Simulation summary

Calculations on a (0 0 1)-oriented surface of Ca2NiN2 (space group I4/mmm) (terminated by Ca over N) with r2SCAN yield a moment within spheres of topmost atoms (Ni) of 1.10 μB.

With r2SCAN, we obtain for the point defect V_{Cu}^× in CaCu2O3 (space group Cmmm) (Cu-rich) a formation energy of 1.96 eV.

With r2SCAN with HSE06 band edges, we obtain for the point defect H_{i} in Lu2WO6 (space group P212121) an emission width at 300 K (hole capture at charge 0) of 0.66 eV.

Calculations on a (2 0 -1)-oriented surface of CuHgInTe3 (space group Cm) (terminated by Te over Cu) with r2SCAN+rVV10 yield a work function of 4.33 eV.

With r2SCAN with HSE06 band edges, we obtain for Ag2CdSiSe2S2 (space group C2) a p type limit above valence band of 0.23 eV and a n type limit below conduction band of 0.67 eV.

Calculations on a (0 1 -2)-oriented surface of Gd4Hf3O12 (space group P-1) (terminated by 2 O over O) with r2SCAN yield a moment within spheres of topmost atoms (Gd) of 6.85 μB.

With r2SCAN+U, we obtain for K2NiF4-type Sr2VO4 a magnetic moment of 0.00 μB per atom.

With r2SCAN with HSE06 band edges, we obtain for the point defect Pd_{La} in hexagonal lanthanum sesquioxide (space group P-3m1) (in the growth that favours it most) (remark: further charges may be stable) a formation energy with Fermi level at valence band top (charge -3) of 10.16 eV.

With r2SCAN, we obtain for the (10-1) surface of GaP2O6F (space group C2/c) (ending in PO over GaO4F) a surface energy of 1.01 J/m².

With r2SCAN, we obtain for a (1 1 0)-oriented surface of Al4CON2 (space group I-42m) (terminated by Al2CO over Al2N2 and, on the other side, terminated by Al2N2 over Al2CO) a mean surface energy of 2.26 J/m², a filled surface states above valence top of 0.62 eV and a mean tensile surface stress averaged over directions of -0.5 N/m.

Calculations on a (1 1 0)-oriented surface of C15 CaPt2 (space group Fd-3m) (terminated by Pt over CaPt) with r2SCAN yield a work function of 4.46 eV.

With r2SCAN, we obtain for a (1 0 1)-oriented surface of YbNi2Ge2 (space group I4/mmm) (terminated by half a layer of Yb over Ni) a work function of 3.41 eV.

With r2SCAN with HSE06 band edges, we obtain for the point defect N_{O} in γ-tricalcium orthophosphate (site 18h at 0.16 0.84 0.57) (remark: further charges may be stable) a unpaired electrons (charge +3) of 0.00, a unpaired electrons (charge +1) of 0.00, a unpaired electrons (charge 0) of 1 and a unpaired electrons (charge -1) of 0.00.

Calculations on the point defect Al_{Zn} in double perovskite lanthanum zinc titanate (in the growth that favours it most) with r2SCAN with HSE06 band edges (remark: further charges may be stable) yield a formation energy with Fermi level in mid gap of -0.45 eV.

Calculations on the point defect Zr_{Sc} in RbBaScSi3O9 (space group P21/c) with r2SCAN with HSE06 band edges (remark: further charges may be stable) yield a unpaired electrons (charge +1) of 0.00 and a unpaired electrons (charge 0) of 1.

Calculations on the (20-25) surface of ilmenite-type CuVO3 (space group R-3) (ending in 2 O over Cu) with r2SCAN yield an outer atoms move out from slab middle (O) of -0.05 Å.

Calculations on the point defect V_{Zn} in Cd2ZnSe2S (space group Cmc21) with HSE06 (remark: further charges may be stable) yield a transition level above valence band (+2/0) of 0.49 eV, a transition level below conduction band (+2/0) of 1.54 eV, a transition level above valence band (0/-2) of 0.86 eV and a transition level below conduction band (0/-2) of 1.17 eV.

Calculations on a (1 1 0)-oriented surface of ordered Cd0.5Zn0.5O (space group Pna21) (terminated by ZnO over ZnO, from the bulk band edges) with HSE06 yield an electron affinity of 5.55 eV.

Calculations on a (10-12)-oriented surface of SrAg2Te2 (space group P-3m1) (terminated by Te over Ag, from the bulk band edges) with r2SCAN+rVV10 yield an electron affinity of 3.38 eV.

Calculations on a (01-15)-oriented surface of Bi2Ge3Te6 (space group R3m) (terminated by Ge over Te, Te, Bi and Ge) with r2SCAN+rVV10 yield a work function of 4.52 eV.

Calculations on a (0 0 1)-oriented surface of Sr2P2O7 (distrontium diphosphate) (space group Pnma) (terminated by SrO2 over P, from the bulk band edges) with r2SCAN yield an ionization energy of 6.23 eV.

With HSE06, we obtain for Al on Mg's site in MgPd2PtO6 (space group Cmmm) a transition level above valence band (+1/0) of 0.47 eV and a transition level below conduction band (+1/0) of 0.02 eV.

With HSE06, we obtain for a random alloy of AlSb0.109P0.891 (space group F-43m) a calculated band gap with spin-orbit coupling of 1.93 eV, a calculated gap bowing of 2.96 eV and a bowing with spin-orbit coupling of 3.39 eV.

Calculations on a (1 0 0)-oriented surface of L10 manganese aluminum (terminated by Al over Mn) with r2SCAN yield a work function of 3.96 eV.